Computed values

[PET-MAD-S 1.6 (machine-learned potential)] (0 0 1) SrZn surface (Pnma), d_slab = 15.5 Å: surface energy per unit area = 0.55 J m-2
[r2SCAN+D3(BJ)] VNi2Te3 (P21/m): DOS near EF (about ±0.4 eV) = 0.594 states/eV per atom
[DFT-r2SCAN] CsMg2Zn2As3 (P-4m2), neutral argon at an interstitial site (Ar_i), 32-atom supercell, referenced to the pure elements: E_f = 2.50 eV
[r2SCAN-L] B20 NiSi (P213), Ge substituting for Si, 1 in 16: DOS near EF (about ±0.4 eV) = 0.359 states/eV per atom
[DFT-r2SCAN] Tl2SeBr6 (I4/m), neutral selenium on the bromine site (Se_Br) (site 1 of 2), 36-atom supercell, referenced to the pure elements: E_f = 1.93 eV
[TM] In2AlTe4 (I-42m), (101) surface, 11.3 Å film: DOS near EF (about ±0.2 eV) = 0.354 states/eV per atom
[r2SCAN+rVV10] (1 1 0) HfTiMnRh surface (P4mm), d_slab = 10.9 Å (remark: doubtful): surface energy per unit area = 2.37 J m-2
[PET-OMat-S (machine-learned potential)] TiCoNiGa (F-43m), hafnium substituting for titanium (Hf_Ti), 1 of 8 replaced: substitution energy E_sub = 0.11 eV